At the r2SCAN level, an O atom (neighbours Ga at 1.86 Å (which has 4 O), Zn at 2.05 Å (4 O), In at 2.18 Å (6 O), In at 2.36 Å (6 O); 2.58 Å from the defect) at an O vacancy (charge 0; the missing O was bonded to 1 In, 2 Ga and 1 Zn; nearest metals In at 1.2 Å, Ga at 1.7 Å, Ga at 2.3 Å, Zn at 2.6 Å and In at 3.6 Å) in amorphous InGaZnO$_{4}$ quenched at 270 K/ps (remark: not checked against measurements; a learned potential made the glass; with the core hole its sign may differ) shows an initial-state O 1s binding-energy shift (relative to its element's mean in the defect-free film) of 0.64 eV and an initial-state O 1s binding-energy shift (relative to the same atom without the defect) of 0.61 eV.